Computed values

Q: What does r2SCAN on r2SCAN+rVV10 geometries give for a surface Ru atom (bonded to 6 Al and 4 Ru, and to Zn of the adsorbate; level with the adsorbate-free surface's top heavy atom; one of 2 alike) beside reacted ZnEt2 (split into C2H5Zn (on Ru) and C2H5 (on Ru)) on clean RuAl(110) slab (areal coverage of 1.00 per square nanometer) (remark: other products may be lower)?
A: The ground-state q_Bader(Ru) is -1.83 e, the Ru Bader charge (core-hole state, incl. hole charge) is -1.66 e and the spread of the Ru 3d5/2 initial-state shifts across like atoms (highest minus lowest) is 0.12 eV.

Task: estimate the r2SCAN on r2SCAN+rVV10 geometries result for a surface Ru atom (bonded to H, O and 9 Ru, and to As of the adsorbate; 1.0 Å below the adsorbate-free surface's top heavy atom; one of 2 alike) beside reacted AsH3 (split into As (on Ru) and 3 × H (on Ru)) on Ru(0001)-(2×2) with 0.25 ML of O in hcp sites (areal coverage of 0.99 per square nanometer) (remark: other products may be lower).
Answer: ground-state q_Bader(Ru) 0.23 e and Ru Bader charge (core-hole state, incl. hole charge) -0.09 e